1. Mg5Ir6Sn [Cmmm]: r²SCAN C11 310 GPa, C12 80.7 GPa, C13 121 GPa, C22 305 GPa, C23 124 GPa, C33 268 GPa
2. Na3Mg(CO3)(PO4) [P21/m]: r²SCAN C11 110 GPa, C12 24.5 GPa, C13 50.1 GPa, C22 127 GPa, C23 51.9 GPa, C33 154 GPa
3. Zr3Ru2IrGa3 [P-62m]: r²SCAN C11 255 GPa, C12 134 GPa, C13 146 GPa, C33 186 GPa, C44 74.9 GPa
4. BaCrC [P4/nmm]: r2SCAN+rVV10 C11 115 GPa, C12 4.3 GPa, C13 20.3 GPa, C33 65.3 GPa, C44 3.4 GPa, C66 66.7 GPa
5. InF2 [C2/c]: r²SCAN C11 57.0 GPa, C12 14.8 GPa, C13 18.3 GPa, C22 43.4 GPa, C23 21.2 GPa, C33 43.7 GPa
6. CaGe2F6 [C2/c]: r²SCAN C46 2.6 GPa
7. SrHg2O2Cl2 [P2_1/c]: r²SCAN C11 72.5 GPa, C12 39.2 GPa, C13 34.2 GPa, C22 68.9 GPa, C23 33.1 GPa, C33 59.4 GPa
8. La3Ru2Zn4 [C2/m]: r²SCAN C11 89.4 GPa, C12 61.9 GPa, C13 45.1 GPa, C22 117 GPa, C23 59.9 GPa, C33 81.8 GPa
9. Ta2MnSi3 [P6_3/mmc]: r²SCAN C11 389 GPa, C12 154 GPa, C13 129 GPa, C33 453 GPa, C44 157 GPa
10. Ni5SnAs2 [Immm]: r²SCAN C44 66.1 GPa, C55 47.2 GPa, C66 69.0 GPa
11. Ti6RhZn5 [Immm]: r²SCAN C11 222 GPa, C12 116 GPa, C13 46.2 GPa, C22 141 GPa, C23 111 GPa, C33 229 GPa
12. Pd2ZrSi [Cmcm]: r²SCAN C11 244 GPa, C12 139 GPa, C13 155 GPa, C22 291 GPa, C23 96.3 GPa, C33 297 GPa